CoWSb₂ (P6₃/mmc); SOGGA11; calculated VBM–CBM gap 0.0 eV
LiRhS2 (R-3m); QSGW; calculated VBM–CBM gap 2.1 eV
InBPAs (R3m), on the lattice of GaBPAs; M06-SX; calculated VBM–CBM gap 0.0 eV
C₇H₈O₂Te (P-1); HSEsol; calculated VBM–CBM gap 2.9 eV